First-principles data

intermetallic Au5Zn2 (No. 15) by r2SCAN -> σ_abs/V for a small spherical nanoparticle in water at λ = 400–700 nm 26 μm²/μm³, σ_abs/V for a small spherical nanoparticle in water at λ = 700–1350 nm 1.6 μm²/μm³
Gd2CCl (No. 166) by r2SCAN -> σ_abs/V for a small spherical nanoparticle in water at λ = 400–700 nm 11 μm²/μm³, σ_abs/V for a small spherical nanoparticle in water at λ = 700–1350 nm 14 μm²/μm³
Pd4Sn3Si (Pm) by r2SCAN -> σ_abs/V for a small spherical nanoparticle in water at λ = 400–700 nm 14 μm²/μm³, σ_abs/V for a small spherical nanoparticle in water at λ = 700–1350 nm 5.0 μm²/μm³
intermetallic Ca6Pd5Zn (No. 71) by r2SCAN -> σ_abs/V for a small spherical nanoparticle in water at λ = 400–700 nm 40 μm²/μm³, σ_abs/V for a small spherical nanoparticle in water at λ = 700–1350 nm 3.6 μm²/μm³